Crystal	Symmetry	Case	Method	Largest on-site spin moment [Bohr magnetons]
trigonal lanthanum gadolinium oxide (LaGdO$_{3}$)	P3m1	(0001) in-plane biaxial strain of +2%	r²SCAN+rVV10	6.758